Computed values

tetragonal Al2SiTe in I-42d was studied in r²SCAN + spin-orbit coupling (remark: The undoped crystal's own electrons and holes change the coefficient by 10 μV/K or more up to 10¹⁸ per cm³ at 900 K, and the second set's often at heavier doping and lower temperature too. Those values hang on the gap, and on giving electrons and holes the same relaxation time. r2SCAN usually makes a gap too narrow. HSE06 gives these bands a gap of 1.45 eV), where its intrinsic a-axis thermopower at 600 K equals -204 uV/K, its intrinsic a-axis thermopower at 900 K equals -138 uV/K, its thermopower S (undoped, c direction, 600 K) equals 90 uV/K and its thermopower S (undoped, c direction, 900 K) equals 112 uV/K. Within r²SCAN + spin-orbit coupling, triclinic BaNpO4(OH)·H2O in P-1 (remark: The undoped crystal's own electrons and holes change the coefficient by 10 μV/K or more up to 10¹⁸ per cm³ at 900 K, and the second set's often at heavier doping and lower temperature too. Those values hang on the gap, and on giving electrons and holes the same relaxation time. r2SCAN usually makes a gap too narrow. HSE06 gives these bands a gap of 3.18 eV; The holes are so heavy that they may hop rather than move in bands, which the calculation assumes) is found to have a Seebeck coefficient along the maximum-conductivity direction at zero doping and T = 900 K of 798 uV/K, a thermoelectric power of the undoped crystal along its second-best conducting axis at 900 K of 804 uV/K and an undoped Seebeck coefficient along the third-best conducting direction at 900 K of 784 uV/K.